First-principles data

| Compound | Space group | Case | Theory | Remark | Result |
|---|---|---|---|---|---|
| Ba2ZnF6 | P-3m1 | +1.5% uniaxial deformation along [0001], cell otherwise fixed | N12 | - | mean clamped-ion dielectric constant 2.540; n_avg (long-wavelength limit, mean over directions) 1.594; Δn (n_e − n_o) -0.003 |
| Ta2NbC2N | Cm | - | DFT (PBEsol) | - | DOS within ~0.4 eV of E_F 0.594 states/eV per atom; Voigt–Reuss–Hill shear modulus 180.2 GPa; E_Hill 454.4 GPa; maximum phonon frequency at Γ (simulation cell) 616.5 1/cm; formation energy referenced to the Amm2 phases of Ta2NbN3 and Ta2NbC3 -23.80 meV atom⁻¹; Poisson's ratio from the Hill-averaged bulk and shear moduli 0.261 |
| In2BNP2 | Cm | - | PET-OMat-S (machine-learned potential) | - | V/N 17 Å³ per atom |
| Ge6SSeTe4 | P3m1 | -1% biaxial strain parallel to (0001) | rVV10 | - | V/N 27 Å³ per atom |
| SiN | Pnnm | - | RS-DDH | - | calculated energy gap 3.1 eV |
| RbLiCu2Br4 | I222 | - | DFT (r2SCAN) | - | hole effective mass m_h* harmonically averaged over directions 1.363 m0 |
| YGaV2O8 | I-4 | on the lattice of YScV2O8 | DFT (r2SCAN) | - | calculated minimum direct band gap 2.169 eV |
| Cs3TaTe2Po2 | Fmm2 | - | DFT (PBEsol) | - | lowest Γ-point phonon frequency excluding acoustic modes (imaginary reported as negative) 22.59 1/cm; mean clamped-ion dielectric constant 5.096; n_avg (long-wavelength limit, mean over directions) 2.257 |
| Ca3HfZr2N6 | C2/m | - | WC | doubtful: it includes the strain energy of another functional's geometry | formation energy referenced to the R-3m phases of CaHfN2 and CaZrN2 0.593 meV atom⁻¹ |
| GaAl3As2PSb | Pm | +1% biaxial strain in the (001) plane, other dimensions held | DFT (r2SCAN) | - | lowest Γ-point phonon frequency excluding acoustic modes (imaginary reported as negative) 60.91 1/cm |
| YTaN2 | R-3m | - | SG4 | - | calculated energy gap 0.0 eV |
| fergusonite lutetium orthoniobate | C2/c | +1% biaxial strain parallel to (001) | DFT (PBEsol) | - | E_strained − E_unstrained 1.556 meV atom⁻¹; mean biaxial stress (tension positive) 2.061 GPa |
| 2H-tungsten(IV) sulfide | P63/mmc | +1% biaxial strain parallel to (0001) | r2SCAN+D3(BJ) | - | E_strained − E_unstrained 3.345 meV atom⁻¹; mean biaxial stress (tension positive) 3.026 GPa |
| W4CuAgAl6 | C2/m | - | DFT (PBEsol) | without LO-TO splitting | ω_max(Γ) 371 1/cm |
| MgCd4Hg3Te8 | P3m1 | - | DFT (PBEsol) | doubtful: the gap is so narrow that the bands may be crossed or inverted | calculated minimum direct band gap 0.052 eV |
| CrNi4 | I4/m | - | hybrid DFT (HSE06) | - | V/N 10 Å³ per atom |